Computed values

out-diffusion of N toward the Si-terminated hexagonal MoSi2(10-11) surface, the most weakly bound atom of an adsorbed layer of 5.6 N atoms/nm² (4 per cell), with the others left on the surface, from its most stable site up to 2.15 Å deep to that on the surface | RPBE on rescaled rev-vdW-DF2 geometries (remark: not checked against measurements; the layer reconstructs the surface, and other reconstructions may be lower; metastable, as a structure with another adatom moved lies lower; a whole plane shifted sideways, so it may depend on the slab's size; a lower route may have been missed; the saddle leads to a state with another adatom moved; not the effective barrier, as the route passes a lower minimum that would trap the atom) | energy of the saddle point relative to the starting site, without zero-point energy: 0.36 eV